DFT results

* ZrMoSi (Pnma, no. 62): DFT (r2SCAN) volume 16.9 Å³ per atom